- orthorhombic La6Co2Ga (Immm, No. 71): r2SCAN width of hyperbolic range 0.00 eV, mean interband ε2 from 800 to 2500 nm 50
- hexagonal Mg2Fe3Ge (P6_3/mmc, No. 194): r2SCAN absorption of a small sphere in water (400 to 700 nm) 13 μm²/μm³, absorption of a small sphere in water (700 to 1350 nm) 4.4 μm²/μm³
- orthorhombic LaRh (Cmcm, No. 63): r2SCAN elastic constant (C44) 34.5 GPa, elastic constant (C55) 15.2 GPa, elastic constant (C66) 16.0 GPa
- hexagonal ScFe6Ge6 (P6/mmm, No. 191): r2SCAN net moment 0.00 μB/atom
- orthorhombic Cs2NiCrS4 (Fddd, No. 70): r²SCAN+rVV10 electron density of states mass 3.0 m_e, effective density of conduction states at 300 K 1.3e+20 per cm³, distance to the next conduction band of its spin 0.00 eV, distance to the conduction bottom of the other spin 0.31 eV, hole mass 2.4 m_e, hole density of states mass 4.5 m_e
- monoclinic CaLaFeTiO6 (Pc, No. 7): r²SCAN+U hole mass (along b) 3.1 m_e, hole mass (along a) 3.3 m_e, hole mass (normal to the ab plane) 6.8 m_e
- Hf3Au2Ga4 (C2/m): r2SCAN unscreened plasma energy of free electrons 3.70 eV, least unscreened plasma energy over polarisations 2.93 eV, lowest plasmon 15.13 eV, sunlight absorbed by an opaque piece 46 %, daylight through a 10 nm film 22 %, width of hyperbolic range 0.00 eV
- Pt7Ge2Sb (I4/mmm): r2SCAN elastic constant (C11) 265 GPa, elastic constant (C12) 191 GPa, elastic constant (C13) 172 GPa, elastic constant (C33) 220 GPa, elastic constant (C44) 50.8 GPa, elastic constant (C66) 114 GPa
- triclinic ZnGa2Se3S (P1, No. 1): r2SCAN elastic constant (C11) 68.5 GPa, elastic constant (C12) 32.1 GPa, elastic constant (C13) 35.8 GPa, elastic constant (C22) 67.8 GPa, elastic constant (C23) 35.6 GPa, elastic constant (C33) 73.0 GPa
- rhombohedral CsInBrCl (R3m, No. 160): r²SCAN+rVV10 energy above hull 127 meV/atom, cohesive energy 3.00 eV/atom, density 3.94 g/cm³
- tetragonal Ca2Zn7Ga (P-4m2, No. 115): r2SCAN states at the Fermi level per eV per atom of its element (Ca 3d) 0.59, states at the Fermi level per eV per atom of its element (Zn 3d) 0.008, states at the Fermi level per eV per atom of its element (Ga 4s) 0.042, states at the Fermi level per eV per atom of its element (Ga 4p) 0.47
- BaNi2Ge2 (Pnma): r2SCAN mean Bader charge (Ba) 1.29 e, mean Bader charge (Ni) -0.30 e, mean Bader charge (Ge) -0.34 e
- monoclinic Cs2USe3 (C2/m, No. 12): r²SCAN+rVV10 mean Bader charge (Cs) 0.77 e, mean Bader charge (U) 2.01 e, mean Bader charge (Se) -1.18 e
- Rh2HfAl (I4/mmm): r2SCAN energy of formation -1.09 eV/atom
- monoclinic LaTaO4 (lanthanum tantalate) (C2/c, No. 15): r2SCAN computed least direct gap slope with log volume 1.11 eV, hydrostatic bulk modulus 133 GPa
- monoclinic Li4GeTcO6 (C2, No. 5): r2SCAN field gradient Vzz (Ge) -0.71 ×10²¹ V/m², field gradient's asymmetry (Ge) 0.94, quadrupole coupling size (Ge) 3.36 MHz, highest NQR line (Ge) 0.517 MHz, field gradient Vzz (Tc) 3.25 ×10²¹ V/m², field gradient's asymmetry (Tc) 0.07
- orthorhombic La3Rh2Al9 (Immm, No. 71): r2SCAN mean interband ε2 from 800 to 2500 nm 37
- BaGa2Si2 (Pnma): r2SCAN absorption of a small sphere in water (400 to 700 nm) 7.4 μm²/μm³, absorption of a small sphere in water (700 to 1350 nm) 2.4 μm²/μm³
- triclinic C24H20N2O12 (P-1, No. 2): r²SCAN+rVV10 mean Bader charge (C) 0.44 e, mean Bader charge (H) 0.34 e, mean Bader charge (O) -1.24 e, mean Bader charge (N) -1.22 e
- CsCl-type GdZn: r2SCAN interband ε2 (0.5 eV) 22, interband ε2 (0.75 eV) 28, interband ε2 (1 eV) 28, interband ε2 (1.25 eV) 24, interband ε2 (1.5 eV) 22, interband ε2 (2 eV) 20
- tetragonal CaHf2Ir3 (P4/mmm, No. 123), 193Ir Mössbauer spectrum: r2SCAN mean isomer shift against Ir metal 1.16 mm/s
- tetragonal Li6RuN4 (P4_2/nmc, No. 137): r²SCAN shifted to the HSE06 gap computed onset above band gap 0.32 eV, onset of direct absorption at 10 per μm 2.10 eV, direct absorption at 589 nm 11 per μm, efficiency of an ideal solar cell 0.5 μm thick by direct absorption 21.2 %
- tetragonal Cu2MoSe4 (I-42m, No. 121): r²SCAN+rVV10 hole mass (in the ab plane) 0.85 m_e, hole mass (along c) 1.3 m_e
- orthorhombic La2HfVN5 (Cmc2_1, No. 36): r2SCAN gap slope with pressure -16.2 meV/GPa, computed gap slope with log volume 2.18 eV, computed least direct gap slope with log volume 3.10 eV, hydrostatic bulk modulus 135 GPa
- monoclinic La4Cu2N (C2/m, No. 12): r2SCAN mean Bader charge (La) 1.09 e, mean Bader charge (Cu) -1.28 e, mean Bader charge (N) -1.81 e
- Li4VF7 (F-43m): HSE06 sizes of the largest moments within atomic spheres (V) 1.57 μB
- monoclinic Ti6ZnAl2 (C2/m, No. 12): r2SCAN resistivity times mean free path along worst axis 61.6 ×10⁻¹⁶ Ω m²
- monoclinic InVSe2 (Cm, No. 8): r²SCAN+rVV10 magnetisation 0.25 T
- rhombohedral GdTaC2 (R-3m, No. 166): r2SCAN energy of formation -0.54 eV/atom
- triclinic Mn3O4F2 (P1, No. 1): r²SCAN+U magnetisation 0.87 T
- tetragonal NdCoGe (P4/nmm, No. 129): r2SCAN states at the Fermi level per eV per atom of its element (Nd 5d) 0.37, states at the Fermi level per eV per atom of its element (Co 3d) 0.49, states at the Fermi level per eV per atom of its element (Ge 4s) 0.006, states at the Fermi level per eV per atom of its element (Ge 4p) 0.18
- rhombohedral Cu3Mn3O8 (R-3m, No. 166): HSE06 computed least direct gap 0.40 eV